{"compound": "HfSe2", "system": "sheet, two layers, turned 180°, Se over Se", "method": "SevenNet-l3i5+D3(BJ) (machine-learned potential)", "binding energy of the two layers [J/m²]": 0.257}
{"compound": "Fe-Co-Pt-Ni compound FeCoPtNi", "space_group": "#160", "method": "GGA-PBE", "lattice constant a [Å]": 2.641, "lattice constant c [Å]": 25.16, "density [g/cm³]": 12.08, "mean distance to the nearest neighbour [Å]": 2.524, "mean distance from Pt to its 12 nearest neighbours [Å]": 2.667}
{"compound": "InGaTe2", "system": "sheet, two layers, turned 180°, Te over a hollow", "method": "r²SCAN+D3(BJ)", "theoretical smallest direct gap [eV]": 1.171}
{"compound": "Ga2SeS", "system": "2D sheet, 180°-twisted bilayer, S-on-Se stacking", "method": "HSE06@PBE", "remark": "doubtful", "electron affinity [eV]": 3.34}
{"compound": "Nb-Ru-Al compound NbRu2Al", "space_group": "#123", "method": "r²SCAN", "remark": "doubtful: the average over energy may be far from the value at the Fermi level itself, and can even change the other way", "density of states within about 0.4 eV of the Fermi level [states/eV per atom]": 0.287}
{"compound": "gallium monotelluride (GaTe)", "system": "2D sheet", "method": "DFT-LDA", "remark": "doubtful: it includes the strain energy of another functional's geometry", "formation energy [eV per atom]": -0.25}
{"compound": "InGaPAs", "space_group": "#156", "method": "GGA-PBE", "volume [Å³ per atom]": 25.4}
{"compound": "iron dibromide (FeBr2)", "system": "2D sheet, bilayer, 0° twist, Br atop Fe", "method": "r²SCAN+rVV10", "work function [eV]": 5.26}